Br1 Cl2 H1 Rb4 (P2/m, #10), +1% uniaxial strain along [100]
functional: PET-OMAD-S (machine-learned potential)
E(ε) − E(0): 0.149 meV/atom
σ (uniaxial, tension positive): 0.141 GPa

Li2 O3 Pt1 (C2/m, #12), +1.5% uniaxial strain along [100]
functional: DFT-PBEsol
E(ε) − E(0): 1.039 meV/atom
σ (uniaxial, tension positive): 2.393 GPa